Relaxed structures from a DFT study of Re on Zn's site in MgZn7Se8 (F-43m)

They can include metastable forms and reference structures, such as a clean host or a free molecule. Learned potentials proposed many of the starting structures, and made any amorphous part.

A periodic cell (Mg4ReSe32Zn27, charge +3, atomic moments summing to 1.7 μB), relaxed in r2SCAN:
64
Lattice="0 11.4043 0 -11.4043 0 0 0 0 11.4043" pbc="T T T"
Zn -2.832 2.826 0.006
Zn -8.577 8.572 0.005
Zn -5.705 11.393 0.001
Se -4.272 1.429 1.426
Se -7.159 4.246 1.427
Se -1.432 4.271 1.427
Se -9.976 7.132 1.424
Se -4.237 7.168 1.431
Se -7.133 9.969 1.43
Se -1.449 9.956 1.446
Se -9.945 1.459 1.458
Zn -5.811 2.764 2.759
Zn -0.009 2.83 2.83
Zn -8.644 5.593 2.756
Zn -2.769 5.804 2.761
Zn -5.602 8.63 2.767
Zn -0.002 8.574 2.826
Zn -8.573 11.395 2.83
Zn -2.831 11.402 2.826
Se -7.163 1.436 4.237
Se -9.968 4.241 4.237
Se -1.438 7.166 4.233
Se -4.238 9.965 4.234
Se -1.432 1.432 4.264
Se -4.328 4.318 4.324
Se -7.086 7.075 4.325
Se -9.972 9.971 4.264
Zn -8.654 2.75 5.588
Zn -2.776 8.628 5.599
Mg -5.695 0.002 5.693
Mg -11.402 5.709 5.692
Re -5.683 5.72 5.678
Zn -0.012 11.391 5.691
Zn -2.761 2.76 5.81
Zn -8.643 8.641 5.809
Se -7.042 4.362 7.039
Se -9.977 1.426 7.128
Se -4.329 7.074 7.084
Se -1.435 9.968 7.127
Se -4.239 1.434 7.162
Se -1.429 4.245 7.155
Se -9.97 7.165 7.162
Se -7.159 9.973 7.154
Zn 0.001 2.827 8.569
Zn -2.762 5.592 8.637
Zn -8.653 5.814 8.648
Zn -5.811 8.641 8.636
Zn -0.013 8.572 8.571
Zn -8.576 11.402 8.569
Zn -2.833 11.39 8.571
Zn -5.589 2.75 8.651
Se -1.46 1.456 9.941
Se -9.948 9.944 9.942
Se -7.136 1.429 9.969
Se -4.238 4.24 9.966
Se -9.973 4.267 9.968
Se -1.434 7.136 9.967
Se -7.165 7.165 9.965
Se -4.27 9.971 9.969
Mg -11.396 0.009 11.395
Zn -8.574 2.83 11.4
Mg -5.696 5.708 11.398
Zn -0.009 5.699 11.399
Zn -2.828 8.577 11.401

A periodic cell (Mg4ReSe32Zn27, charge +1), relaxed in r2SCAN with forces of up to 0.28 eV/Å left:
64
Lattice="0 11.4043 0 -11.4043 0 0 0 0 11.4043" pbc="T T T"
Zn -2.844 2.833 0
Se -4.276 1.427 1.426
Se -7.165 4.241 1.443
Se -1.428 4.273 1.421
Se -9.977 7.127 1.426
Se -4.237 7.168 1.445
Se -7.132 9.975 1.419
Se -1.454 9.951 1.445
Se -9.946 1.46 1.455
Zn -5.743 2.822 2.82
Zn -0.008 2.836 2.84
Zn -8.582 5.663 2.821
Zn -2.822 5.738 2.815
Zn -5.667 8.585 2.816
Zn -0.009 8.562 2.834
Zn -8.569 11.395 2.836
Zn -2.843 11.396 2.835
Se -7.169 1.446 4.232
Se -9.956 4.235 4.233
Se -1.45 7.166 4.234
Se -4.238 9.954 4.235
Se -1.434 1.426 4.271
Se -4.291 4.294 4.287
Se -7.11 7.116 4.285
Se -9.977 9.971 4.271
Mg -5.699 0.004 5.696
Zn -0.001 0 5.698
Zn -8.581 2.82 5.662
Zn -2.823 2.822 5.739
Mg -11.402 5.703 5.695
Re -5.7 5.713 5.688
Zn -8.582 8.58 5.738
Zn -2.82 8.583 5.665
Se -9.972 1.429 7.128
Se -7.104 4.297 7.107
Se -4.288 7.112 7.11
Se -1.426 9.977 7.127
Se -4.236 1.448 7.164
Se -1.446 4.241 7.16
Se -9.958 7.167 7.162
Se -7.161 9.956 7.158
Zn -5.662 2.819 8.583
Zn -0.004 2.835 8.56
Zn -8.587 5.741 8.578
Zn -2.82 5.663 8.582
Zn -5.74 8.582 8.581
Zn -0.005 8.559 8.562
Zn -8.565 11.396 8.559
Zn -2.846 11.396 8.561
Se -1.461 1.454 9.942
Se -9.948 9.944 9.943
Se -7.134 1.428 9.966
Se -4.236 4.238 9.953
Se -9.974 4.27 9.966
Se -1.427 7.131 9.973
Se -7.166 7.165 9.95
Se -4.275 9.975 9.973
Mg -11.399 0.005 11.398
Zn -5.704 0 11.397
Zn -8.565 2.837 11.399
Mg -5.7 5.704 11.4
Zn 0.001 5.699 11.396
Zn -8.568 8.556 11.402
Zn -2.841 8.564 11.401

A periodic cell (Mg4ReSe32Zn27, charge +1, atomic moments summing to 1.7 μB), relaxed in r2SCAN:
64
Lattice="0 11.4043 0 -11.4043 0 0 0 0 11.4043" pbc="T T T"
Zn -8.568 2.837 0.009
Zn -0.015 5.705 0.008
Zn -5.699 11.388 0.006
Se -4.274 1.445 1.426
Se -7.155 4.246 1.443
Se -1.43 4.276 1.426
Se -9.962 7.128 1.427
Se -4.231 7.177 1.432
Se -7.129 9.971 1.425
Se -1.451 9.954 1.445
Se -9.948 1.455 1.463
Zn -2.833 0.014 2.832
Zn -5.74 2.837 2.83
Zn 0.001 2.85 2.84
Zn -8.554 5.675 2.833
Zn -2.821 5.752 2.811
Zn -11.392 8.57 2.831
Zn -5.656 8.583 2.816
Zn -8.556 11.401 2.84
Se -7.162 1.458 4.24
Se -9.943 4.245 4.237
Se -1.438 7.173 4.225
Se -4.233 9.969 4.223
Se -1.429 1.442 4.273
Se -4.287 4.358 4.29
Se -7.049 7.103 4.3
Se -9.961 9.972 4.274
Zn -2.822 8.586 5.644
Mg -5.695 0.003 5.691
Zn -8.612 2.794 5.673
Zn -2.838 2.847 5.726
Mg -11.4 5.708 5.691
Zn -8.55 8.566 5.724
Zn -0.013 11.389 5.691
Re -5.739 5.645 5.767
Se -4.282 7.118 7.043
Se -9.999 1.405 7.133
Se -1.43 9.972 7.117
Se -4.245 1.464 7.153
Se -7.19 4.224 7.174
Se -1.447 4.249 7.155
Se -9.94 7.163 7.152
Se -7.152 9.957 7.155
Zn -2.844 -0.001 8.535
Zn -11.403 8.559 8.538
Zn -5.673 2.791 8.609
Zn -0.016 2.834 8.56
Zn -8.615 5.729 8.607
Zn -2.836 5.672 8.562
Zn -5.741 8.571 8.568
Zn -8.569 11.388 8.558
Se -1.469 1.451 9.941
Se -4.246 4.244 9.94
Se -7.162 7.157 9.942
Se -9.952 9.937 9.941
Se -7.14 1.407 9.99
Se -9.999 4.264 9.992
Se -1.427 7.131 9.955
Se -4.271 9.974 9.953
Mg -11.399 0.006 11.395
Zn -2.842 2.851 11.395
Mg -5.694 5.709 11.4
Zn -8.557 8.559 11.396
Zn -2.834 8.567 11.384

A periodic cell (Mg4ReSe32Zn27, charge -1), relaxed in r2SCAN with forces of up to 0.10 eV/Å left:
64
Lattice="0 11.4043 0 -11.4043 0 0 0 0 11.4043" pbc="T T T"
Mg -5.688 5.715 0
Zn -0.025 5.699 0.019
Zn -5.705 11.378 0.017
Se -4.276 1.448 1.414
Se -9.932 1.471 1.445
Se -1.432 4.268 1.428
Se -9.956 7.127 1.415
Se -4.225 7.18 1.442
Se -7.136 9.972 1.427
Se -1.447 9.957 1.446
Se -7.147 4.257 1.456
Zn -8.538 0.016 2.839
Zn -2.846 0.024 2.839
Zn -11.387 2.865 2.84
Zn -11.381 8.558 2.839
Zn -5.655 2.909 2.881
Zn -8.495 5.749 2.881
Zn -2.882 5.686 2.866
Zn -5.719 8.523 2.868
Se -7.138 1.472 4.226
Se -9.932 4.266 4.226
Se -1.448 7.174 4.216
Se -4.229 9.956 4.217
Se -1.421 1.449 4.271
Se -4.352 4.401 4.347
Se -7.003 7.052 4.348
Se -9.955 9.983 4.271
Mg -5.686 -0.001 5.684
Zn -8.596 2.808 5.658
Zn -2.883 2.913 5.653
Mg -0.001 5.718 5.684
Zn -8.492 8.52 5.653
Zn -2.887 8.516 5.701
Zn -0.025 11.378 5.697
Re -5.909 5.494 5.902
Se -4.355 7.049 7
Se -10.001 1.402 7.117
Se -4.228 1.474 7.136
Se -1.457 4.259 7.144
Se -9.931 7.176 7.136
Se -7.145 9.947 7.144
Se -1.438 9.966 7.122
Se -7.296 4.108 7.297
Zn -2.844 0.012 8.529
Zn -0.001 2.869 8.528
Zn -2.885 5.748 8.491
Zn -5.655 8.518 8.49
Zn -11.392 8.56 8.53
Zn -8.534 11.401 8.528
Zn -5.657 2.809 8.597
Zn -8.596 5.747 8.597
Se -1.449 1.466 9.928
Se -4.226 4.265 9.933
Se -7.138 7.177 9.932
Se -9.937 9.954 9.928
Se -7.122 1.404 9.995
Se -10 4.282 9.996
Se -1.42 7.129 9.952
Se -4.274 9.983 9.951
Mg -11.395 0.008 11.394
Zn -8.532 2.871 11.398
Zn -2.84 2.861 11.384
Zn -8.542 8.562 11.383
Zn -2.843 8.561 11.379

A periodic cell (Mg4ReSe32Zn27, charge -1, atomic moments summing to 1.5 μB), relaxed in r2SCAN with forces of up to 0.29 eV/Å left:
64
Lattice="0 11.4043 0 -11.4043 0 0 0 0 11.4043" pbc="T T T"
Zn -8.527 2.873 0.026
Zn -2.877 8.527 0.01
Se -4.274 1.426 1.406
Se -9.935 1.467 1.448
Se -1.416 4.251 1.408
Se -9.979 7.13 1.4
Se -1.463 9.942 1.43
Se -7.151 9.993 1.403
Se -7.138 4.266 1.481
Se -4.25 7.153 1.486
Zn -11.403 8.559 2.83
Zn -5.723 8.582 2.849
Zn -2.848 11.401 2.832
Zn -8.542 0.022 2.851
Zn -11.384 2.856 2.851
Zn -5.655 2.869 2.872
Zn -8.539 5.747 2.867
Zn -2.825 5.68 2.857
Se -7.155 1.479 4.245
Se -9.927 4.248 4.243
Se -1.442 7.174 4.229
Se -4.231 9.956 4.232
Se -1.398 1.406 4.256
Se -4.203 4.271 4.293
Se -7.143 7.209 4.282
Se -9.999 10.012 4.256
Re -5.75 5.665 5.647
Mg -5.695 0.007 5.695
Zn -8.562 2.844 5.739
Zn -2.817 2.824 5.694
Mg -11.397 5.707 5.696
Zn -2.866 8.534 5.708
Zn -8.586 8.589 5.694
Zn -0.016 11.391 5.722
Se -4.313 7.086 7.047
Se -9.989 1.411 7.148
Se -1.436 9.967 7.142
Se -4.233 1.456 7.162
Se -1.441 4.238 7.16
Se -7.151 4.255 7.164
Se -9.948 7.171 7.163
Se -7.162 9.958 7.156
Zn -5.729 2.83 8.546
Zn -8.574 5.675 8.548
Zn -2.878 5.719 8.508
Zn -5.681 8.523 8.505
Zn -11.4 2.857 8.568
Zn -0.015 8.533 8.564
Zn -8.539 11.402 8.565
Zn -2.87 11.388 8.562
Se -1.464 1.453 9.937
Se -4.253 4.245 9.92
Se -7.157 7.151 9.919
Se -9.949 9.942 9.936
Se -7.134 1.422 10.002
Se -9.98 4.268 10.005
Se -1.445 7.118 9.978
Se -4.285 9.958 9.977
Mg -11.398 0.006 11.395
Zn -2.866 2.859 11.376
Mg -5.693 5.71 11.394
Zn -0.017 5.691 11.401
Zn -8.543 8.539 11.375
Zn -5.708 11.39 11.4

A periodic cell (Mg4ReSe32Zn27, charge +5), relaxed in r2SCAN with forces of up to 0.24 eV/Å left:
64
Lattice="0 11.4043 0 -11.4043 0 0 0 0 11.4043" pbc="T T T"
Zn -8.578 2.826 0.012
Zn -2.827 2.821 0.006
Zn -0.026 5.707 0.02
Zn -8.583 8.577 0.005
Zn -5.697 11.378 0.022
Se -4.26 1.424 1.42
Se -7.15 4.253 1.429
Se -1.438 4.264 1.434
Se -9.98 7.143 1.419
Se -4.233 7.171 1.413
Se -7.139 9.964 1.434
Se -1.442 9.963 1.44
Se -9.942 1.462 1.462
Zn -5.853 2.694 2.688
Zn -8.713 5.547 2.684
Zn -2.716 5.866 2.709
Zn -5.54 8.684 2.713
Zn -2.815 -0.001 2.816
Zn -0.01 2.822 2.824
Zn -0.001 8.589 2.815
Zn -8.58 11.394 2.822
Se -7.158 1.433 4.236
Se -9.972 4.246 4.236
Se -1.419 7.17 4.228
Se -4.234 9.985 4.228
Se -1.422 1.427 4.259
Se -9.976 9.982 4.258
Se -4.361 4.366 4.356
Se -7.038 7.043 4.354
Zn -8.762 2.641 5.51
Zn -2.719 8.685 5.534
Mg -5.691 -0.001 5.687
Re -5.678 5.732 5.666
Mg -0.002 5.712 5.687
Zn -0.024 11.379 5.693
Zn -8.712 8.708 5.848
Zn -2.692 2.69 5.851
Se -6.983 4.422 6.98
Se -4.358 7.045 7.032
Se -9.991 1.413 7.147
Se -1.432 4.25 7.144
Se -7.152 9.971 7.142
Se -1.439 9.965 7.133
Se -4.238 1.429 7.155
Se -9.977 7.164 7.154
Zn -0.016 2.826 8.575
Zn -0.015 8.577 8.581
Zn -8.577 11.386 8.573
Zn -2.827 11.389 8.58
Zn -2.695 5.546 8.7
Zn -5.855 8.71 8.7
Zn -5.513 2.64 8.757
Zn -8.759 5.891 8.753
Se -1.466 1.461 9.937
Se -9.944 9.94 9.938
Se -7.15 1.412 9.987
Se -4.241 4.245 9.967
Se -9.989 4.255 9.987
Se -1.427 7.139 9.973
Se -7.156 7.163 9.968
Se -4.265 9.978 9.975
Mg -11.392 0.013 11.387
Mg -5.691 5.712 11.401
Zn -2.816 8.588 11.402

A periodic cell (Mg4ReSe32Zn27, atomic moments summing to 0.8 μB), relaxed in r2SCAN:
64
Lattice="0 11.4043 0 -11.4043 0 0 0 0 11.4043" pbc="T T T"
Zn -8.561 2.842 0.017
Zn -0.02 5.7 0.011
Zn -5.703 11.384 0.011
Se -4.281 1.441 1.422
Se -1.433 4.268 1.426
Se -9.963 7.122 1.421
Se -4.228 7.176 1.437
Se -7.135 9.971 1.425
Se -1.452 9.951 1.448
Se -9.949 1.454 1.469
Se -7.155 4.248 1.45
Zn -2.841 0.017 2.834
Zn -2.837 5.728 2.834
Zn -11.386 8.562 2.835
Zn -5.676 8.567 2.834
Zn -8.543 0.006 2.855
Zn -11.397 2.861 2.856
Zn -5.69 2.883 2.86
Zn -8.522 5.713 2.86
Se -7.151 1.475 4.24
Se -9.93 4.253 4.241
Se -1.438 7.174 4.227
Se -4.23 9.966 4.227
Se -1.428 1.442 4.276
Se -4.293 4.363 4.29
Se -7.042 7.11 4.29
Se -9.962 9.976 4.276
Mg -5.697 0.005 5.694
Zn -8.591 2.813 5.697
Zn -2.866 2.882 5.685
Mg -11.399 5.707 5.694
Zn -8.522 8.537 5.686
Zn -2.84 8.564 5.672
Zn -0.018 11.386 5.695
Re -5.769 5.635 5.765
Se -4.296 7.108 7.042
Se -10 1.403 7.133
Se -4.245 1.476 7.148
Se -9.928 7.159 7.148
Se -1.432 9.972 7.127
Se -7.195 4.209 7.198
Se -1.457 4.251 7.15
Se -7.153 9.947 7.15
Zn -2.864 0.004 8.534
Zn -0.024 2.843 8.549
Zn -2.868 5.711 8.521
Zn -11.399 8.54 8.534
Zn -5.692 8.536 8.521
Zn -8.56 11.38 8.549
Zn -5.698 2.811 8.594
Zn -8.594 5.706 8.594
Se -1.471 1.451 9.94
Se -4.244 4.252 9.931
Se -7.152 7.16 9.93
Se -9.953 9.933 9.941
Se -7.142 1.401 9.996
Se -10.003 4.262 9.996
Se -1.427 7.123 9.957
Se -4.28 9.976 9.958
Mg -11.4 0.004 11.397
Zn -2.858 2.854 11.389
Mg -5.696 5.708 11.4
Zn -8.549 8.545 11.389
Zn -2.84 8.563 11.381

A periodic cell (Mg4ReSe32Zn27, atomic moments summing to 2.5 μB), relaxed in r2SCAN:
64
Lattice="0 11.4043 0 -11.4043 0 0 0 0 11.4043" pbc="T T T"
Zn -8.529 2.874 0.03
Zn -2.876 8.528 0.022
Se -4.279 1.437 1.405
Se -9.937 1.467 1.449
Se -1.434 4.275 1.408
Se -9.967 7.125 1.405
Se -1.459 9.944 1.436
Se -7.128 9.971 1.408
Se -7.137 4.267 1.495
Se -4.256 7.147 1.496
Zn -8.539 0.003 2.828
Zn -2.841 0.014 2.821
Zn -11.4 2.864 2.828
Zn -11.389 8.562 2.821
Zn -5.668 2.858 2.88
Zn -8.547 5.736 2.88
Zn -2.829 5.694 2.874
Zn -5.71 8.576 2.874
Se -7.155 1.458 4.232
Se -9.946 4.249 4.233
Se -1.429 7.175 4.225
Se -4.229 9.974 4.225
Se -1.398 1.414 4.254
Se -4.189 4.242 4.329
Se -7.163 7.216 4.328
Se -9.99 10.006 4.254
Mg -5.7 0.002 5.696
Zn -8.606 2.798 5.673
Zn -2.793 2.783 5.739
Mg -11.402 5.704 5.696
Re -5.724 5.681 5.671
Zn -8.622 8.611 5.739
Zn -2.81 8.594 5.653
Zn -0.014 11.39 5.709
Se -4.261 7.142 7.022
Se -9.995 1.408 7.137
Se -7.187 4.217 7.116
Se -1.426 9.978 7.138
Se -4.239 1.439 7.171
Se -1.438 4.236 7.162
Se -9.964 7.165 7.171
Se -7.168 9.965 7.162
Zn -5.722 2.826 8.538
Zn -8.578 5.681 8.539
Zn -2.87 5.703 8.505
Zn -5.7 8.532 8.505
Zn -8.552 0.006 8.576
Zn -11.396 2.85 8.575
Zn -0.022 8.542 8.575
Zn -2.861 11.382 8.575
Se -1.466 1.458 9.944
Se -4.261 4.252 9.908
Se -7.152 7.143 9.908
Se -9.946 9.938 9.944
Se -7.129 1.429 9.996
Se -9.974 4.274 9.996
Se -1.458 7.118 9.972
Se -4.286 9.945 9.972
Mg -11.398 0.006 11.396
Zn -2.868 2.867 11.375
Mg -5.697 5.707 11.399
Zn -0.018 5.7 11.395
Zn -8.536 8.536 11.375
Zn -5.703 11.387 11.395

A periodic cell (Mg4ReSe32Zn27, atomic moments summing to 4.2 μB), relaxed in r2SCAN:
64
Lattice="0 11.4043 0 -11.4043 0 0 0 0 11.4043" pbc="T T T"
Zn -8.551 2.852 0.01
Zn -2.854 8.548 0.009
Se -4.273 1.412 1.405
Se -1.416 4.265 1.408
Se -9.992 7.131 1.405
Se -7.139 9.987 1.407
Se -1.454 9.95 1.444
Se -9.943 1.46 1.456
Se -7.154 4.25 1.456
Se -4.243 7.161 1.462
Zn -5.706 2.827 2.826
Zn 0 2.843 2.848
Zn -8.577 5.698 2.826
Zn -2.826 5.702 2.827
Zn -5.701 8.579 2.827
Zn -0.012 8.554 2.837
Zn -8.56 11.403 2.847
Zn -2.85 11.393 2.836
Se -7.163 1.459 4.236
Se -9.945 4.242 4.236
Se -4.213 4.218 4.214
Se -7.187 7.191 4.214
Se -1.457 7.164 4.237
Se -4.24 9.947 4.237
Se -1.417 1.41 4.265
Se -9.994 9.987 4.265
Mg -5.696 0.007 5.696
Zn -8.577 2.828 5.698
Zn -2.825 2.826 5.707
Mg -11.397 5.708 5.696
Re -5.699 5.705 5.693
Zn -8.578 8.579 5.707
Zn -2.828 8.576 5.695
Zn -0.005 11.399 5.704
Se -9.988 1.415 7.128
Se -1.415 9.988 7.133
Se -4.238 1.46 7.162
Se -7.181 4.223 7.179
Se -1.454 4.249 7.153
Se -9.943 7.165 7.162
Se -4.215 7.189 7.182
Se -7.155 9.95 7.152
Zn -0.009 2.846 8.547
Zn -8.557 11.394 8.547
Zn -5.701 2.827 8.576
Zn -8.577 5.702 8.576
Zn -2.828 5.694 8.573
Zn -0.005 8.547 8.557
Zn -5.71 8.576 8.573
Zn -2.856 11.398 8.557
Se -1.458 1.455 9.937
Se -4.241 4.243 9.941
Se -7.161 7.163 9.941
Se -9.948 9.946 9.937
Se -7.139 1.417 9.982
Se -9.986 4.264 9.982
Se -1.417 7.131 9.989
Se -4.272 9.985 9.99
Mg -11.397 0.006 11.396
Zn -2.852 2.841 11.391
Mg -5.697 5.707 11.399
Zn -0.003 5.689 11.396
Zn -8.563 8.551 11.391
Zn -5.714 11.4 11.395

A periodic cell (Mg4ReSe32Zn27, charge +2, atomic moments summing to 0.9 μB), relaxed in r2SCAN with forces of up to 0.27 eV/Å left:
64
Lattice="0 11.4043 0 -11.4043 0 0 0 0 11.4043" pbc="T T T"
Zn -2.845 2.82 0.005
Se -4.285 1.421 1.426
Se -7.169 4.241 1.434
Se -1.439 4.268 1.424
Se -9.977 7.119 1.429
Se -4.237 7.164 1.442
Se -1.454 9.949 1.442
Se -7.139 9.969 1.418
Se -9.949 1.456 1.454
Zn -5.775 2.799 2.797
Zn -0.018 2.826 2.833
Zn -8.609 5.624 2.802
Zn -2.802 5.762 2.797
Zn -5.641 8.609 2.789
Zn -0.011 8.562 2.825
Zn -8.574 11.391 2.829
Zn -2.846 11.389 2.824
Se -7.171 1.439 4.233
Se -9.97 4.231 4.234
Se -1.446 7.162 4.232
Se -4.24 9.954 4.237
Se -1.445 1.423 4.266
Se -4.328 4.286 4.297
Se -7.074 7.114 4.285
Se -9.976 9.963 4.265
Zn -8.606 2.798 5.629
Zn -2.802 8.597 5.633
Mg -5.699 0.002 5.695
Mg -11.403 5.705 5.693
Re -5.694 5.714 5.689
Zn -0.012 11.392 5.694
Zn -2.797 2.795 5.772
Zn -8.611 8.598 5.766
Se -9.972 1.428 7.121
Se -7.057 4.311 7.091
Se -4.325 7.107 7.114
Se -1.438 9.967 7.127
Se -4.234 1.439 7.162
Se -1.438 4.241 7.155
Se -9.967 7.165 7.162
Se -7.166 9.958 7.151
Zn -5.631 2.796 8.604
Zn -0.006 2.823 8.562
Zn -2.798 5.623 8.601
Zn -8.613 5.768 8.6
Zn -5.778 8.604 8.604
Zn -0.016 8.559 8.568
Zn -8.575 11.393 8.563
Zn -2.846 11.383 8.571
Se -1.465 1.45 9.941
Se -9.954 9.939 9.941
Se -7.135 1.427 9.959
Se -4.236 4.238 9.96
Se -9.973 4.264 9.958
Se -1.441 7.126 9.968
Se -7.17 7.16 9.955
Se -4.283 9.969 9.973
Mg -11.401 0.003 11.395
Zn -8.572 2.826 11.392
Mg -5.7 5.705 11.399
Zn -0.009 5.69 11.393
Zn -8.581 8.556 11.403
Zn -2.841 8.567 11.399
Zn -5.715 11.396 11.398

A periodic cell (Mg4ReSe32Zn27, charge +2, atomic moments summing to 2.6 μB), relaxed in r2SCAN with forces of up to 0.26 eV/Å left:
64
Lattice="0 11.4043 0 -11.4043 0 0 0 0 11.4043" pbc="T T T"
Zn -8.576 2.828 0.003
Zn -0.015 5.693 0
Zn -5.71 11.388 0.002
Se -4.281 1.437 1.427
Se -7.161 4.244 1.436
Se -1.435 4.27 1.421
Se -9.966 7.123 1.426
Se -4.226 7.178 1.422
Se -7.134 9.967 1.421
Se -1.451 9.953 1.441
Se -9.95 1.454 1.462
Zn -2.832 0.004 2.821
Zn -5.776 2.804 2.804
Zn -0.01 2.837 2.831
Zn -8.601 5.628 2.804
Zn -2.797 5.774 2.782
Zn -11.399 8.571 2.821
Zn -5.63 8.607 2.784
Zn -8.566 11.393 2.83
Se -7.172 1.448 4.241
Se -9.955 4.231 4.242
Se -1.436 7.172 4.221
Se -4.232 9.968 4.221
Se -1.437 1.438 4.269
Se -4.284 4.352 4.279
Se -7.052 7.12 4.279
Se -9.965 9.966 4.268
Zn -2.798 8.605 5.618
Mg -5.694 0.001 5.688
Zn -8.641 2.76 5.654
Mg -11.403 5.709 5.687
Re -5.739 5.666 5.732
Zn -0.017 11.386 5.692
Zn -2.805 2.803 5.771
Zn -8.6 8.599 5.769
Se -10.001 1.401 7.138
Se -4.288 7.115 7.052
Se -1.434 9.967 7.118
Se -4.247 1.45 7.161
Se -7.166 4.237 7.167
Se -1.442 4.247 7.152
Se -9.952 7.155 7.158
Se -7.156 9.961 7.152
Zn -0.007 8.56 8.548
Zn -2.842 11.391 8.549
Zn -5.655 2.761 8.634
Zn -0.017 2.827 8.563
Zn -2.806 5.626 8.599
Zn -8.642 5.749 8.633
Zn -5.777 8.598 8.598
Zn -8.576 11.385 8.563
Se -1.47 1.448 9.937
Se -4.248 4.233 9.95
Se -7.169 7.154 9.948
Se -9.955 9.934 9.937
Se -7.149 1.404 9.987
Se -9.998 4.255 9.986
Se -1.431 7.127 9.954
Se -4.277 9.971 9.955
Mg -11.399 0.005 11.392
Zn -2.841 2.83 11.398
Mg -5.695 5.709 11.399
Zn -8.571 8.56 11.396
Zn -2.828 8.575 11.381

A periodic cell (Mg4ReSe32Zn27, charge +4, atomic moments summing to 0.9 μB), relaxed in r2SCAN:
64
Lattice="0 11.4043 0 -11.4043 0 0 0 0 11.4043" pbc="T T T"
Zn -2.838 2.82 0.003
Zn -0.023 5.697 0.005
Zn -8.583 8.569 -0.001
Zn -2.828 8.579 0.005
Zn -5.708 11.384 0.005
Se -4.275 1.426 1.422
Se -7.159 4.243 1.435
Se -1.438 4.261 1.427
Se -9.976 7.129 1.42
Se -4.237 7.162 1.433
Se -7.14 9.965 1.425
Se -1.448 9.956 1.447
Se -9.947 1.457 1.456
Zn -5.817 2.743 2.745
Zn -8.67 5.576 2.735
Zn -2.742 5.82 2.742
Zn -5.584 8.656 2.744
Zn -0.012 2.822 2.826
Zn -0.001 8.576 2.819
Zn -8.578 11.392 2.822
Zn -2.832 11.398 2.819
Se -7.165 1.431 4.236
Se -9.976 4.238 4.235
Se -1.43 7.171 4.229
Se -4.233 9.969 4.233
Se -1.433 1.427 4.262
Se -4.364 4.352 4.314
Se -7.029 7.054 4.313
Se -9.97 9.972 4.263
Zn -8.73 2.675 5.542
Zn -2.742 8.658 5.575
Re -5.688 5.714 5.684
Mg -0.004 5.707 5.688
Mg -5.696 11.402 5.688
Zn -0.025 11.377 5.691
Zn -2.734 2.726 5.826
Zn -8.678 8.667 5.828
Se -7.009 4.38 7.035
Se -9.991 1.412 7.144
Se -1.437 4.245 7.146
Se -4.359 7.057 7.088
Se -7.158 9.966 7.147
Se -1.438 9.965 7.141
Se -4.237 1.426 7.156
Se -9.981 7.163 7.157
Zn -0.021 2.829 8.566
Zn -0.02 8.56 8.582
Zn -5.819 8.656 8.649
Zn -8.575 11.386 8.569
Zn -2.843 11.382 8.582
Zn -5.568 2.712 8.672
Zn -2.743 5.58 8.653
Zn -8.698 5.835 8.677
Se -1.47 1.456 9.936
Se -9.95 9.937 9.936
Se -7.141 1.424 9.969
Se -4.244 4.241 9.955
Se -9.982 4.26 9.969
Se -1.442 7.129 9.976
Se -7.163 7.157 9.955
Se -4.276 9.965 9.976
Mg -11.399 0.006 11.388
Zn -8.581 2.822 11.4
Mg -5.699 5.704 11.401

A periodic cell (Mg4ReSe32Zn27, charge +3, atomic moments summing to 1.7 μB), relaxed in r2SCAN with forces of up to 0.18 eV/Å left:
64
Lattice="0 11.4043 0 -11.4043 0 0 0 0 11.4043" pbc="T T T"
Se -4.307 1.425 1.423
Se -9.98 7.161 1.419
Se -4.233 7.167 1.449
Se -1.454 9.933 1.446
Se -7.134 9.982 1.418
Se -9.965 1.511 1.518
Se -7.153 4.246 1.456
Se -1.395 4.242 1.459
Zn -8.47 5.808 2.742
Zn -2.955 11.299 2.728
Zn -5.71 2.853 2.848
Re -0.011 2.873 2.829
Zn -0.028 8.544 2.845
Zn -5.702 8.551 2.852
Zn -2.951 5.796 2.964
Zn -8.471 11.293 2.965
Se -7.157 1.466 4.237
Se -1.35 1.5 4.202
Se -9.964 4.184 4.192
Se -1.46 7.176 4.249
Se -4.308 4.279 4.277
Se -7.134 7.128 4.281
Se -9.987 9.941 4.275
Se -4.233 9.946 4.251
Zn -5.713 5.727 5.726
Mg -0.048 5.748 5.741
Zn -8.534 8.546 5.734
Zn -2.87 8.543 5.726
Mg -5.697 11.399 5.707
Zn -8.471 2.737 5.814
Zn -2.955 2.974 5.807
Zn -11.282 11.294 5.812
Se -7.134 4.285 7.124
Se -4.287 7.135 7.132
Se -1.435 9.982 7.124
Se -9.987 1.427 7.164
Se -4.233 1.451 7.16
Se -1.454 4.256 7.173
Se -9.936 7.157 7.155
Se -7.155 9.95 7.155
Zn -2.866 5.727 8.544
Zn -5.702 2.85 8.553
Zn -0.028 2.857 8.562
Zn -8.535 5.733 8.552
Zn -11.392 8.552 8.554
Zn -5.714 8.557 8.55
Zn -8.534 11.373 8.559
Zn -2.87 11.379 8.563
Se -1.46 1.453 9.93
Se -9.98 4.282 9.946
Se -4.234 4.253 9.938
Se -7.154 7.166 9.941
Se -9.937 9.952 9.949
Se -7.134 1.421 9.978
Se -1.431 7.13 9.976
Se -4.287 9.974 9.972
Zn -2.952 2.738 11.308
Zn -8.469 2.96 11.298
Zn -11.297 5.802 11.304
Mg -5.697 5.716 11.39
Zn -8.536 8.555 11.373
Zn -2.865 8.561 11.379
Zn -5.714 11.38 11.38
Mg -0.048 11.366 11.359
